Computed values

With optB88-vdW on rev-vdW-DF2 geometries, we obtain for an ordered monolayer of the thiol C18H38S (R-SH → RS* + H*, R = octadecyl, H* on a surface anion) on clean anatase TiO₂(101) surface (areal density 2.58 nm⁻², 1-molecule supercell) (remark: this kind of calculation missed its lab check; such changes were mostly too negative; protons moved, so the layer isn't quite the equation's product) a ΔΦ (vacuum level shift, no band bending) of -1.31 eV.
With harmonic transition-state theory on r2SCAN+rVV10//rev-vdW-DF2, we obtain for Al(C₂H₅)F* ⟶ Al(C₂H₅)* + F* at the Al-terminated (110) facet of γ-phase TiAl (remark: the same calculation in rev-vdW-DF2 missed its lab check on barriers; the slab's lower magnetic state isn't used) a 200 °C forward rate constant, log10(k/s⁻¹) of 7.6, a 300 °C forward rate constant, log10(k/s⁻¹) of 8.6, a 400 °C forward rate constant, log10(k/s⁻¹) of 9.3 and a log10 of the site-normalized backward rate constant in s⁻¹ at unit coverages, 300 °C of 11.3.
Calculations on the reaction Si-O + HF → Si-F + H-O of one molecule with one Si-O bond in amorphous Si₃₆F₈O₆₈ representing fluorosilicate glass (SiOF) with 7 at.% F (single typical site: bond length 1.62 Å, Si under attack with 4 O neighbors, departing O with 2 Si neighbors and a bond angle of 142°) with PBE0-D3(BJ) on r2SCAN+rVV10 geometries (remark: the glass is a bond-switching model) yield a theoretical gamma-point energy gap of the simulation cell before exposure to the molecule of 8.47 eV, a theoretical Γ-point band gap of the supercell in the pre-reaction complex of 8.45 eV, a theoretical supercell bandgap at the Γ point in the transition state of 8.38 eV and a theoretical supercell band gap at Γ in the product state of 8.43 eV.
With RPBE//r2SCAN+rVV10, we obtain for the etch step (*O)SiF3 + HF(g) + HF(g) → *OH + HF(g) + SiF4(g) (HF breaking the last Si-O back bond, with a second HF as the proton's relay; once the site has reacted with 2 HF) on amorphous SiO₂ slab with an areal density of 4.1 OH per nm² (starting geometry around one Si atom: Si-F bonds of 1.56, 1.57 and 1.57 Å, Si-O bond of 1.60 Å, in a cell of 1.45 nm²) (remark: r2SCAN+rVV10 missed its lab check on barriers; a higher saddle may lie on the way; one patch of a glass that a learned potential made; one site of one small amorphous model; the surface is metastable, as it has a lower form) an activation energy from the adsorbed state of 1.06 eV, a ΔETS (relative to the separated reactants) of 0.72 eV and a transition-state energy relative to the adsorbed products of 1.18 eV.
With HSE06 on r2SCAN geometries, we obtain for a Zn atom (bonded to 4 O at 1.87 to 2.05 Å) in amorphous mixed oxide of indium, gallium and zinc in the atomic proportions 3:1:2 (non-defective cell, melt-quench realization 5) (remark: such values missed their lab check; a learned potential made the glass) a C_Q (e²qQ/h) of ⁶⁷Zn of -29.3 MHz.
With ωB97M-V/SMD//B3LYP-D4 with 12 explicit outer waters, we obtain for the aqueous equilibrium [MnCl(H2O)5]⁺ ⇌ [MnCl(OH)(H2O)4] + H⁺ (remark: this method missed its lab check; the method's mean absolute error on like measurements is 1.6 log units) a −log Ka at 25 °C of 9.4 and a ΔG°_rxn(25 °C) of 53.7 kJ/mol.
With r2SCAN with semicore states, we obtain for a Zn atom (bonded to 5 O at 1.94 to 2.41 Å) in amorphous In-Zn oxide (In:Zn = 1:5) (defect-free, quenched sample 2) (remark: such values missed their lab check; a learned potential made the glass; the sign means little, as η is near 1) a C_Q (e²qQ/h) of ⁶⁷Zn of 23.0 MHz.
Calculations on the etch step (*Si)SiCl3 + Cl2(g) → *SiCl + SiCl4(g) (Cl2 breaking the last Si-Si back bond; once the site has reacted with 2 Cl2) on Si0.5Ge0.5(100)-(2×1), with one Cl on each dimer atom (1.22 nm² cell) with r2SCAN+rVV10 (remark: includes the strain of a crowded layer; one random arrangement of the alloy) yield a product-state length of the new Si-Cl bond of 2.05 Å.
With HSE06-D3(BJ)//r2SCAN+rVV10, we obtain for the reaction N-H* + MoCp2H2 → N-MoH2(C5H5)* + CpH (MoCp2H2 = bis(cyclopentadienyl)dihydridomolybdenum) on amorphous Si₃N₄ surface with 4.3 NH₂ nm⁻² and 4.3 NH nm⁻² (1.16 nm² of surface per supercell) (remark: not checked against measurements; its edge-sharing tetrahedra may be unusually reactive; one patch of a glass that a learned potential made; the slab has a lower form) a ΔE_rxn (separated reactants → adsorbed products) of 0.56 eV, a ΔE, separated reactants → separated products of 1.70 eV, an overall reaction energy, separated reactants to separated products (annealed surface) of 1.21 eV and a ΔE_des (gaseous product) of 1.14 eV.
Calculations on a freestanding (0001) thin film (t = 1.11 nm) of hexagonal molybdenum phosphide (space group P6̄m2) (7 atomic layers, Mo-terminated on both sides, ordered F adlayer of 5.5 atoms/nm² on the top surface, T = 300 K, transport along [11̄00]) with RPBE on rescaled r2SCAN geometries (remark: not checked against measurements; functionals differ widely on its moments) yield a width-normalized ballistic conductance at ΔEF = -0.2 eV of 9.81 G₀/nm, a width-normalized ballistic conductance at ΔEF = -0.1 eV of 9.56 G₀/nm, a width-normalized ballistic conductance at ΔEF = +0.1 eV of 7.96 G₀/nm and a width-normalized ballistic conductance at ΔEF = +0.2 eV of 7.77 G₀/nm.
Calculations on substitutional oxygen (O_C) in cubic carbon (space group Fd3̄m) (-2 charge state, excluding phonon scattering by free carriers) with r2SCAN + T-matrix and Boltzmann transport (remark: this method missed its lab check on dopants that give free carriers) yield a defect density threshold for 10% suppression of κph at room temperature of 1.7e+18 cm⁻³ and a defect density threshold for 50% suppression of κph at room temperature of 2.4e+19 cm⁻³.
With optB88-vdW//rev-vdW-DF2, we obtain for splitting of CH₃OH* into CH₃* + OH* on the mixed nickel/silicon-terminated NiSi(111) surface (remark: not checked against measurements) a ΔE_rxn (species adsorbed separately) of -2.25 eV.